crystal	symmetry	method	remark	result
SiO2(001) (P41212)/hexagonal CdS(11-20) interface	-	r²SCAN+rVV10 with HSE06 band edges	-	valence-band offset (SiO2 minus CdS) -2.47 eV; conduction-band offset (SiO2 minus CdS) 2.89 eV
HgGa4Sb4Te	R3m	r²SCAN+rVV10	-	heat of formation -0.19 eV atom⁻¹
R-3 CrGeTe3(0001) on P63mc InN(10-10)	-	r²SCAN+rVV10	-	work of separation (WoS) 0.576 J/m2; shortest film–substrate distance 3.12 angstrom; interfacial dipole -0.350 eV
palmierite-type Ba3V2O8(01-12) with a tetragonal SnO2(100) overlayer	-	r²SCAN+rVV10	-	work of separation (WoS) 1.00 J/m2; shortest film–substrate distance 2.01 angstrom; interfacial dipole 1.51 eV
rhombohedral RbErS2(10-14) with an orthorhombic In4Te3(100) overlayer	-	r²SCAN+rVV10	-	work of separation (WoS) 0.553 J/m2; shortest film–substrate distance 2.59 angstrom; interfacial dipole 1.46 eV
PbAl2O4	Ama2	r2SCAN meta-GGA	-	K_0 74 GPa
hexagonal Ru(10-10) with an orthorhombic YSi(010) overlayer, lattice match 2	-	r²SCAN+rVV10	-	work of separation (WoS) 4.16 J/m2; shortest film–substrate distance 2.44 angstrom; V_CPD -2.36 eV
rhombohedral KNdS2(10-14) with a hexagonal TaS2(0001) overlayer	-	r²SCAN+rVV10	this method failed a lab check: work of separation	work of separation (WoS) 0.441 J/m2
CsCl-type CaCd	-	r2SCAN meta-GGA	-	work of adhesion at the interface with Al(111) calculated with the r2SCAN functional 1.34 J/m2
ZnCdSe (31.25% Zn)/Hg0.25Zn0.25Cd0.1875Mg0.3125S0.375Se0.625 heterojunction, (001) orientation, at the in-plane lattice constant of InP	-	HSE06 + spin-orbit coupling	-	conduction-band offset (Hg0.25Zn0.25Cd0.1875Mg0.3125S0.375Se0.625 minus Zn0.3125Cd0.6875Se) 0.00672 eV; valence-band offset (Zn0.3125Cd0.6875Se minus Hg0.25Zn0.25Cd0.1875Mg0.3125S0.375Se0.625) 0.243 eV; calculated E_g(Zn0.3125Cd0.6875Se) 1.56 eV; calculated E_g(Hg0.25Zn0.25Cd0.1875Mg0.3125S0.375Se0.625) 1.81 eV
cubic MgAu(100)/tetragonal Ba3SiO5(001) interface	-	r²SCAN+rVV10 with HSE06 band edges	this method failed a lab check: a barrier's change between two metals on one substrate	electron injection barrier 1.95 eV; hole injection barrier 2.99 eV
pyrite-type PtAs2(100) with a tetragonal SnO(001) overlayer	-	r²SCAN+rVV10	-	work of separation (WoS) 0.701 J/m2; shortest film–substrate distance 2.57 angstrom; interfacial dipole -1.04 eV
monoclinic BiVO4(010) with a t-HfO2(100) overlayer, lattice match 2	-	r²SCAN+rVV10	-	work of separation (WoS) 1.09 J/m2; shortest film–substrate distance 2.12 angstrom; interfacial dipole -0.799 eV
W on GaP(001)	-	r²SCAN with HSE06 band edges	this method failed a lab check: a barrier's change between two contacts on one III–V crystal; this method failed a lab check: a barrier's change between two nitrides or other such compounds on Si or Ge	electron injection barrier 1.04 eV; hole injection barrier 1.19 eV
tetragonal MoO2(101)/monoclinic Pb2O3(10-2) interface	-	r²SCAN+rVV10 with HSE06 band edges	this method failed a lab check: a barrier's change between two metals on one substrate	electron injection barrier 0.109 eV; hole injection barrier 1.88 eV
P3121 GaPO4(10-10) on R-3 ZnPtF6(01-12)	-	r²SCAN+rVV10	-	work of separation (WoS) 0.641 J/m2; shortest film–substrate distance 1.92 angstrom; interfacial dipole -0.821 eV